Calculated properties

compound  space group  system  experiment  method  ionisation energy I at the semilocal level [eV]  semilocal EA [eV]
corundum-type In2O3  R-3c  (11-20) surface  In2O3 (Ia-3): ionisation energy 8.15 eV, electron affinity 4.45 eV  r²SCAN+rVV10  7.86  6.04
gamma-Li₃PS₄  -  (010)-oriented surface  -  r²SCAN+rVV10  6.27  3.16